Simulation summary

LiMoOsAl (F-43m) by HSE06 → calculated band gap with spin-orbit coupling 0.00 eV
Au2SnP2 (Cmcm) by HSE06 → calculated band gap with spin-orbit coupling 0.00 eV
Cm4Zr3TiO14 (R-3m) by r2SCAN → calculated band gap with spin-orbit coupling 2.26 eV
Ba6Au3Sb (P21/m) by r2SCAN → calculated band gap with spin-orbit coupling 0.00 eV
HfNbNiP (P2_1/m) by r2SCAN → calculated band gap with spin-orbit coupling 0.00 eV
Mn3FeIr4 (Pmmm) by r2SCAN → calculated band gap with spin-orbit coupling 0.00 eV
TaNb2O6 (P4_2/mnm) by HSE06 → calculated band gap with spin-orbit coupling 0.00 eV
La6AuN (R-3) by r2SCAN → calculated band gap with spin-orbit coupling 0.00 eV
ScHf4Zr3 (Pmm2) by r2SCAN → calculated band gap with spin-orbit coupling 0.00 eV
Ag3HfBr8 (C222) by r2SCAN+rVV10 → calculated band gap with spin-orbit coupling 0.00 eV
CuInS2 (R3m) by HSE06 → calculated band gap with spin-orbit coupling 0.00 eV; vs experimental value: CuInS2 (chalcopyrite): band gap 1.5 eV (direct, rounded value)
Hf3RhPd2Al3 (P-62m) by r2SCAN → calculated band gap with spin-orbit coupling 0.00 eV
PtAg4Zn5 (P4/mmm) by r2SCAN → calculated band gap with spin-orbit coupling 0.00 eV
Sc6AgTe2 (P-62m) by r2SCAN → calculated band gap with spin-orbit coupling 0.00 eV
CaLaAu2Zn2 (P-3m1) by r2SCAN → calculated band gap with spin-orbit coupling 0.00 eV
V15WFe4 (P4/mmm) by r2SCAN → calculated band gap with spin-orbit coupling 0.00 eV
Ca2Rh2Sn (P4/mbm) by r2SCAN → calculated band gap with spin-orbit coupling 0.00 eV
Sr2Pt3AgZn4 (P-4m2) by r2SCAN → calculated band gap with spin-orbit coupling 0.00 eV
VRhAu (Cmcm) by r2SCAN → calculated band gap with spin-orbit coupling 0.00 eV
RbCuPaTe4 (P2_1/m) by r2SCAN+rVV10 → calculated band gap with spin-orbit coupling 0.00 eV
Y5Ir2Pb (I4/mcm) by r2SCAN → calculated band gap with spin-orbit coupling 0.00 eV
PdSiTe4 (C2/m) by HSE06 → calculated band gap with spin-orbit coupling 0.00 eV
LiNpZrSe4 (Imma) by r2SCAN+rVV10 → calculated band gap with spin-orbit coupling 0.00 eV
Ag4BiSb (F-43m) by r2SCAN → calculated band gap with spin-orbit coupling 0.00 eV